Q: What does optB88-vdW//r²SCAN+rVV10 give for (cyclopentadienyl)tris(dimethylamido)hafnium adsorbed on a full inhibitor layer of acetic acid (bound by AcOH + OH* → C2H3O2* + H2O; 6.7 per nm²), less one molecule per cell, on amorphous HfO₂ with 6.7×10¹⁴ OH/cm² (1.19 nm² of surface per supercell) (remark: not checked against measurements; a better pose may have been missed; one patch of a glass that a learned potential made)?
A: The molecular adsorption energy (negative if bound) is -1.01 eV.

Task: estimate the optB88-vdW//r²SCAN+rVV10 result for bis(dimethylamino)dimethylsilane adsorbed on amorphous SiO₂ with 4.1×10¹⁴ OH/cm² (1.45 nm² of surface per supercell) (remark: not checked against measurements; one patch of a glass that a learned potential made; the slab has a lower form).
Answer: molecular adsorption energy (negative if bound) -1.45 eV

Q: What does rev-vdW-DF2//r²SCAN+rVV10 give for RuO4 adsorbed on a full inhibitor layer of (dimethylamino)trimethylsilane (bound by SiMe3(NMe2) → SiC5H14N* + ½ H2; 1.9 per nm²), less one molecule per cell, on bare Ru(0001) (1.57 nm² cell) (remark: not checked against measurements)?
A: The molecular adsorption energy (negative if bound) is -3.70 eV.

Q: What does optB88-vdW//r²SCAN+rVV10 give for (benzene)(1,3-cyclohexadiene)ruthenium adsorbed on a full inhibitor layer of acetic acid (bound by AcOH + NH2* → C2H3O2* + NH3; 4.3 per nm²), less one molecule per cell, on amorphous Si₃N₄ film surface with NH₂ and NH site densities of 4.3 and 4.3 nm⁻², respectively (1.16 nm² of surface per supercell) (remark: not checked against measurements; one patch of a glass that a learned potential made; the slab has a lower form)?
A: The molecular adsorption energy (negative if bound) is -1.04 eV.

Q: What does rev-vdW-DF2//r²SCAN+rVV10 give for HfCl4 adsorbed on a full inhibitor layer of 2,2,6,6-tetramethyl-3,5-heptanedione (enol) (bound by Hthd → C11H19O2* + ½ H2; 1.3 per nm²) on clean W(110) surface (1.48 nm² of surface per supercell) (remark: not checked against measurements; it binds more strongly between the inhibitors)?
A: The molecular adsorption energy (negative if bound) is -0.46 eV.

Q: What does r²SCAN+rVV10 give for tetrakis(dimethylamido)hafnium adsorbed on a full inhibitor layer of ethanol (bound by EtOH + OH* → C2H5O* + H2O; 5.4 per nm²), less one molecule per cell, on amorphous Al₂O₃ with 7.2×10¹⁴ OH/cm² (1.11 nm² of surface per supercell) (remark: not checked against measurements; one patch of a glass that a learned potential made; the slab has a lower form)?
A: The molecular adsorption energy (negative if bound) is -0.87 eV.

Q: What does RPBE//r²SCAN+rVV10 give for chlorotrimethylsilane adsorbed on clean Mo(110) surface (1.12 nm² of surface per supercell) (remark: not checked against measurements)?
A: The molecular adsorption energy (negative if bound) is 0.20 eV.